Calculations on (0001) cleavage with Hf replacing Ru atoms at the fracture plane in hexagonal Ru (space group P6$_3$/mmc) (3.95 Hf atoms/nm² (1 per 4 primitive surface cells), charge-neutral supercell, cleaved between atomic layers 2.13 Å apart) with r2SCAN yield a cohesive stress at a rigid separation of 0.25 Å of 28.9 GPa, a cohesive stress at a rigid separation of 0.45 Å of 35.8 GPa, a cohesive stress at a rigid separation of 0.57 Å of 36.6 GPa, a cohesive stress at a rigid separation of 0.65 Å of 36.2 GPa, a cohesive stress at a rigid separation of 0.9 Å of 32.5 GPa and a cohesive stress at a rigid separation of 1.4 Å of 21.1 GPa.